DFT results

Calculations on BaPt2GaGe in P4/nmm with DFT (r2SCAN) yield a number of electrons in occupied 5p states per Ba atom of 5.9, a normalized first moment of the occupied Ba 5p projected density of states about EF of -13.30 eV, a number of electrons in occupied 5d states per Pt atom of 9.1, a normalized first moment of the occupied Pt 5d projected density of states about EF of -3.46 eV, a number of electrons in occupied 4s states per Ga atom of 1.4 and a normalized first moment of the occupied Ga 4s projected density of states about EF of -6.29 eV. With r²SCAN+U, we obtain for trigonal AcCrUO6 in No. 163 a number of electrons in occupied 3d states per Cr atom of 4.1, a mean energy of the filled chromium 3d states measured from the valence band edge of -2.13 eV, a number of electrons in occupied 6d states per Ac atom of 0.9, a mean energy of the filled actinium 6d states measured from the valence band edge of -3.47 eV, a number of electrons in occupied 5f states per Ac atom of 0.4 and a mean energy of the filled actinium 5f states measured from the valence band edge of -2.78 eV.